HSE06 on r²SCAN geometries gives As-site Se at the 90° Ga-core Shockley partial in cubic gallium arsenide [No. 216] (Burgers vector 1/6⟨112⟩, line along ⟨110⟩, glide plane (111), core structure: glide set, with the double-period reconstruction, one defect per 16.0 Å of line) (remark: not checked against measurements) a lowest-formation-energy charge state in the dislocation core, EF at midgap of 1 e and a ground-state charge of the defect in bulk material away from the dislocation, EF at the middle of the band gap of 1 e. HSE06 on r²SCAN geometries gives interstitial Ge at the perfect screw dislocation in Ge [Fd-3m] (Burgers vector 1/2⟨110⟩, line along ⟨110⟩, core structure: glide set, reconstructed with a double period, one defect per 16.1 Å of line) (remark: not checked against measurements; an electronic state is unsure) a lowest-formation-energy charge state in the dislocation core, EF − EV = 48% of Eg of 0.00 e, a ground-state charge of the defect in bulk material away from the dislocation, Fermi level 48% of the gap above the valence band edge of 0.00 e and a Fermi level above the bulk VBM at which the defect in the bulk changes between charge states +2 and 0 of 0.34 eV. HSE06 on r²SCAN geometries gives 30° Shockley partial dislocation with an Ar interstitial in cubic silicon [No. 227] (Burgers vector 1/6⟨112⟩, line along ⟨110⟩, glide plane (111), core structure: glide set, with its core atoms paired along the line, one defect per 15.4 Å of line) (remark: not checked against measurements) a lowest-formation-energy charge state in the dislocation core, EF at midgap of 0.00 e, a ground-state charge of the defect in bulk material away from the dislocation, EF at the middle of the band gap of 0.00 e, a Fermi level above the bulk VBM at which the defect in the bulk changes between charge states +2 and +1 of 0.14 eV and a Fermi level above the bulk VBM at which the defect in the bulk changes between charge states +1 and 0 of 0.29 eV. DD-PBE0 on r²SCAN geometries predicts that Cs_i in amorphous La2O3 (Fermi level at mid-gap) (remark: not checked against measurements; a learned potential made the glass; this method may prefer other sites) has a thermodynamically stable charge state of 1 e. r²SCAN predicts that an extra Ni atom in silicon-rich hydrogenated amorphous silicon nitride (SiN:H) with 13% H (Fermi level at mid-gap) (remark: not checked against measurements; the glass is a bond-switching model) has a thermodynamically stable charge state of 0.00 e. r²SCAN+rVV10 on r²SCAN geometries gives an excess Au atom dissolved in methylated organosilicate (SiCOH), one –CH3 per Si (Fermi level at mid-gap) (remark: not checked against measurements; the glass is a bond-switching model) a thermodynamically stable charge state of 0.00 e. HSE06 on r²SCAN geometries predicts that Si-site Al at the 90° C-core Shockley partial in cubic silicon carbide [No. 216] (Burgers vector 1/6⟨112⟩, line along ⟨110⟩, glide plane (111), core structure: glide set, with the double-period reconstruction, one defect per 12.3 Å of line) (remark: not checked against measurements) has a lowest-formation-energy charge state in the dislocation core, EF at midgap of -1 e and a ground-state charge of the defect in bulk material away from the dislocation, EF at the middle of the band gap of -1 e. HSE06 on r²SCAN geometries gives As-site C at the 30° B-core Shockley partial in cubic boron arsenide [No. 216] (Burgers vector 1/6⟨112⟩, line along ⟨110⟩, glide plane (111), core structure: glide set, with its core atoms paired along the line, one defect per 13.5 Å of line) (remark: not checked against measurements) a lowest-formation-energy charge state in the dislocation core, EF at midgap of -1 e and a ground-state charge of the defect in bulk material away from the dislocation, EF at the middle of the band gap of -1 e.